First-principles data

DFT-r2SCAN predicts that chalcopyrite silver aluminium sulfide has a bulk modulus B0 of 70 GPa.

DFT-r2SCAN gives V2ZnC in P63/mmc a bulk modulus B0 of 176 GPa.

r2SCAN+rVV10 gives BaCdSbF in P4/nmm a bulk modulus B0 of 46 GPa.

DFT-r2SCAN predicts that Sc6Ru5Ag in Immm has a bulk modulus B0 of 140 GPa.

r2SCAN+rVV10 gives Ga2GeTe in I-42d a bulk modulus B0 of 56 GPa.

DFT-r2SCAN gives Ag2FeSnSe4 in I-42m a bulk modulus B0 of 53 GPa.

r2SCAN+rVV10 predicts that potassium sulphite in P-3m1 has a bulk modulus B0 of 37 GPa.

r2SCAN+rVV10 gives Hf4AlSi in I422 a bulk modulus B0 of 134 GPa.

DFT-r2SCAN predicts that RaSr2MgSi2O8 in P-3m1 has a bulk modulus B0 of 110 GPa.

DFT-r2SCAN gives Hf2ZrSi2 in P4/mbm a bulk modulus B0 of 144 GPa.

DFT-r2SCAN predicts that Mn2Co3Al in P-3m1 has a bulk modulus B0 of 201 GPa.

DFT-r2SCAN predicts that Nb2Pd3Se8 in Pbam has a bulk modulus B0 of 25 GPa.

r2SCAN+U gives elpasolite Rb2NaCuF6 a bulk modulus B0 of 49 GPa.

DFT-r2SCAN gives aluminum iodate in P6_3 a bulk modulus B0 of 40 GPa.

DFT-r2SCAN gives Lu3S4 in I4/mmm a bulk modulus B0 of 87 GPa.

DFT-r2SCAN gives Sr3Sb4O12 in Im-3m a bulk modulus B0 of 156 GPa.

DFT-r2SCAN predicts that MgNbPd6 in P4/mmm has a bulk modulus B0 of 171 GPa.

DFT-r2SCAN gives rock-salt zinc(II) selenide a bulk modulus B0 of 81 GPa. In the lab, ZnSe (F-43m) shows a bulk modulus of 62.5 GPa.

DFT-r2SCAN gives TbHTe in P-6m2 a bulk modulus B0 of 75 GPa.

DFT-r2SCAN predicts that zirconium germanate in I4_1/amd has a bulk modulus B0 of 212 GPa. Experiment gives ZrGeO4 (I41/a) a bulk modulus of 238 GPa.

DFT-r2SCAN gives Tb2InGe2 in P4/mbm a bulk modulus B0 of 74 GPa.

r2SCAN+U predicts that tondiite (Cu3Mg(OH)6Cl2) has a bulk modulus B0 of 72 GPa.

DFT-r2SCAN predicts that Rb3MnO3 in P2_1/c has a bulk modulus B0 of 39 GPa.

r2SCAN+rVV10 gives SiAsS in P-1 a bulk modulus B0 of 24 GPa.

r2SCAN+rVV10 gives Sc5Sb4S in I4/m a bulk modulus B0 of 77 GPa.

r2SCAN+rVV10 gives MgPt2Ge in Cmcm a bulk modulus B0 of 151 GPa.

DFT-r2SCAN gives Nb6AlSn in Pm-3 a bulk modulus B0 of 166 GPa.

r2SCAN+rVV10 predicts that rhombohedral antimony in R-3m has a bulk modulus B0 of 39 GPa. Experiment gives Sb (R-3m) a bulk modulus of 41.1 GPa (298 K).

DFT-r2SCAN gives K2HgSiTe4 in I-42m a bulk modulus B0 of 19 GPa.

DFT-r2SCAN gives trititanium pentoxide in C2/m a bulk modulus B0 of 181 GPa.

r2SCAN+rVV10 predicts that Y3AlC in Pm-3m has a bulk modulus B0 of 85 GPa.

DFT-r2SCAN gives La5Ir2 in C2/c a bulk modulus B0 of 45 GPa.